First-principles data

Task: estimate the r2SCAN+rVV10 result for one magnesium atom on free-standing graphene with a double vacancy whose 4 edge atoms are replaced by oxygen (where it lands).
Answer: Bader charge of Mg 1.05 e and shortest Mg-O distance 2.16 Å